First-principles data

- tetragonal PtCuAu2 (P4/mmm): DFT (r2SCAN) principal EFG component Vzz at the Au site 10.3 ×10²¹ V/m², electric field gradient asymmetry η at the gold nucleus 0.74, magnitude of CQ(Au) 136 MHz, frequency of the uppermost Au NQR line 74.3 MHz
- BiAuO2 (R-3m): DFT (r2SCAN) principal EFG component Vzz at the Au site -39.4 ×10²¹ V/m², electric field gradient asymmetry η at the gold nucleus 0.00
- La2PtAl3 (P63/mmc): DFT (r2SCAN) principal EFG component Vzz at the Pt site -3.76 ×10²¹ V/m², electric field gradient asymmetry η at the platinum nucleus 0.00
- RhPd4Au (C2/m): DFT (r2SCAN) principal EFG component Vzz at the Au site -1.25 ×10²¹ V/m², electric field gradient asymmetry η at the gold nucleus 0.07, magnitude of CQ(Au) 16.5 MHz, frequency of the uppermost Au NQR line 8.27 MHz
- Ir3Zn2Si (Cmmm): DFT (r2SCAN) principal EFG component Vzz at the Si site -0.39 ×10²¹ V/m², electric field gradient asymmetry η at the silicon nucleus 0.75
- CoPt6Cu (Fm-3m): DFT (r2SCAN) principal EFG component Vzz at the Pt site -5.27 ×10²¹ V/m², electric field gradient asymmetry η at the platinum nucleus 0.61
- wurtzite-stannite Ag2HgSnS4: r²SCAN+rVV10 principal EFG component Vzz at the Hg site -4.93 ×10²¹ V/m², electric field gradient asymmetry η at the mercury nucleus 0.85, magnitude of CQ(Hg) 46.2 MHz, frequency of the uppermost Hg NQR line 25.7 MHz
- orthorhombic Ni5Ir (Amm2): DFT (r2SCAN) principal EFG component Vzz at the Ir site -7.18 ×10²¹ V/m², electric field gradient asymmetry η at the iridium nucleus 0.04, magnitude of CQ(Ir) 142 MHz, frequency of the uppermost Ir NQR line 70.9 MHz
- orthorhombic Ba2AuGe (Cmcm): DFT (r2SCAN) principal EFG component Vzz at the Au site 9.67 ×10²¹ V/m², electric field gradient asymmetry η at the gold nucleus 0.36, magnitude of CQ(Au) 128 MHz, frequency of the uppermost Au NQR line 65.4 MHz
- orthorhombic Ca2Pt2Ge3 (Cmcm): DFT (r2SCAN) principal EFG component Vzz at the Pt site -14.1 ×10²¹ V/m², electric field gradient asymmetry η at the platinum nucleus 0.45
- LaAu4 (I4/mmm): DFT (r2SCAN) principal EFG component Vzz at the Au site -14.8 ×10²¹ V/m², electric field gradient asymmetry η at the gold nucleus 0.94
- Ba6RhAg2Au (P21/c): DFT (r2SCAN) principal EFG component Vzz at the Au site 4.92 ×10²¹ V/m², electric field gradient asymmetry η at the gold nucleus 0.91
- orthorhombic CaLa2PdPt2Sn3 (Amm2): DFT (r2SCAN) principal EFG component Vzz at the Pt site 42.7 ×10²¹ V/m², electric field gradient asymmetry η at the platinum nucleus 0.09
- orthorhombic MgZrPt (Pnma): DFT (r2SCAN) principal EFG component Vzz at the Pt site 18.2 ×10²¹ V/m², electric field gradient asymmetry η at the platinum nucleus 1
- tetragonal Ti2PtCu (P4/mmm): DFT (r2SCAN) principal EFG component Vzz at the Pt site -12.6 ×10²¹ V/m², electric field gradient asymmetry η at the platinum nucleus 0.00
- Pb2Hg4O(NO3)6 (Fd-3m): DFT (r2SCAN) principal EFG component Vzz at the Pb site 0.159 ×10²¹ V/m², principal EFG component Vzz at the Hg site -57.7 ×10²¹ V/m², electric field gradient asymmetry η at the mercury nucleus 0.00, magnitude of CQ(Hg) 540 MHz, frequency of the uppermost Hg NQR line 270 MHz
- hexagonal Zr3NiIrPdAl3 (P-6): DFT (r2SCAN) principal EFG component Vzz at the Ir site 48.6 ×10²¹ V/m², electric field gradient asymmetry η at the iridium nucleus 0.00, magnitude of CQ(Ir) 959 MHz, frequency of the uppermost Ir NQR line 480 MHz
- tetragonal CrNi14Pt (P4/mmm): DFT (r2SCAN) principal EFG component Vzz at the Pt site 1.43 ×10²¹ V/m², electric field gradient asymmetry η at the platinum nucleus 0.00
- orthorhombic KSr2OsO5 (Immm): DFT (r2SCAN) principal EFG component Vzz at the Os site 15.2 ×10²¹ V/m², electric field gradient asymmetry η at the osmium nucleus 0.56, magnitude of CQ(Os) 316 MHz, frequency of the uppermost Os NQR line 166 MHz
- Mg8AuSn2 (Immm): DFT (r2SCAN) principal EFG component Vzz at the Au site -9.02 ×10²¹ V/m², electric field gradient asymmetry η at the gold nucleus 0.52, magnitude of CQ(Au) 119 MHz, frequency of the uppermost Au NQR line 62.3 MHz
- orthorhombic MoRh2Pt (Amm2): DFT (r2SCAN) principal EFG component Vzz at the Pt site -2.27 ×10²¹ V/m², electric field gradient asymmetry η at the platinum nucleus 0.86
- orthorhombic Y2RhPt (Amm2): DFT (r2SCAN) principal EFG component Vzz at the Pt site 16.9 ×10²¹ V/m², electric field gradient asymmetry η at the platinum nucleus 0.04
- rhombohedral SrIrF6 (R-3): DFT (r2SCAN) principal EFG component Vzz at the Ir site 46.2 ×10²¹ V/m², electric field gradient asymmetry η at the iridium nucleus 0.00
- trigonal K3HgZn2F9 (P-3m1): DFT (r2SCAN) principal EFG component Vzz at the Hg site -6.61 ×10²¹ V/m², electric field gradient asymmetry η at the mercury nucleus 0.00, magnitude of CQ(Hg) 61.8 MHz, frequency of the uppermost Hg NQR line 30.9 MHz